{"formula": "Al3MgGe3", "sg": "#148", "xc": "DFT (r2SCAN)", "interband ε2 (3 eV)": 20, "interband ε2 (5 eV)": 8.7}
{"formula": "KMgPO4·H2O", "sg": "Pmn21", "xc": "r²SCAN shifted to the HSE06 gap", "refractive index at long wavelengths": 1.56, "electronic permittivity": 2.42, "refractive index at 589 nm": 1.57, "birefringence at long wavelengths": 0.017, "birefringence at 589 nm": 0.017, "Abbe number": 85}
{"formula": "ZnRu2La6", "sg": "#12", "xc": "DFT (r2SCAN)", "reflectance (450 nm) [%]": 58, "reflectance (550 nm) [%]": 57, "reflectance (633 nm) [%]": 59, "reflectance (650 nm) [%]": 59}
{"formula": "TiZr2Te6", "sg": "#12", "xc": "r²SCAN+rVV10", "elastic constant (C11) [GPa]": 36.9, "elastic constant (C12) [GPa]": 17.4, "elastic constant (C13) [GPa]": 15.0, "elastic constant (C22) [GPa]": 77.0, "elastic constant (C23) [GPa]": 11.8, "elastic constant (C33) [GPa]": 69.7}
{"formula": "K2NaPuF6", "sg": "P21/c", "xc": "r²SCAN+U", "mean Bader basin volume (K) [Å³]": 19.7, "mean Bader basin volume (Na) [Å³]": 8.2, "mean Bader basin volume (Pu) [Å³]": 18.9, "mean Bader basin volume (F) [Å³]": 17.7}
{"formula": "Y8GaGe5", "sg": "I-4", "xc": "DFT (r2SCAN)", "electrons per atom (filled shells, Ge 4s)": 1.4, "band centre from the Fermi level (filled shells, Ge 4s) [eV]": -7.92, "electrons per atom (filled shells, Ge 4p)": 3.2, "band centre from the Fermi level (filled shells, Ge 4p) [eV]": -1.66}
{"formula": "GaPt3Pd4", "sg": "#12", "xc": "DFT (r2SCAN)", "nearest neighbours (Pt–Ga) [Å]": 2.60, "nearest neighbours (Pd–Pd) [Å]": 2.73, "nearest neighbours (Pd–Pt) [Å]": 2.74}
{"formula": "Rb2TlCaCl5", "sg": "P4/mmm", "xc": "r²SCAN+rVV10", "calculated least direct gap with spin-orbit coupling [eV]": 3.59}
{"formula": "Ti4MgO8", "sg": "#1", "xc": "hybrid DFT (HSE06)", "calculated least direct gap [eV]": 1.57}
{"formula": "AlGa2RuSc3Ge2", "sg": "#38", "xc": "DFT (r2SCAN)", "reflectance (450 nm) [%]": 53, "reflectance (550 nm) [%]": 46, "reflectance (633 nm) [%]": 49, "reflectance (650 nm) [%]": 49}
{"formula": "RuNiSc6", "sg": "#139", "xc": "DFT (r2SCAN)", "resistivity times mean free path along worst axis [×10⁻¹⁶ Ω m²]": 29.9, "spin polarisation of current [%]": 72}
{"formula": "In8Cu4Ca", "sg": "#139", "xc": "DFT (r2SCAN)", "quadrupole coupling size (Cu) [MHz]": 6.77, "highest NQR line (Cu) [MHz]": 3.44}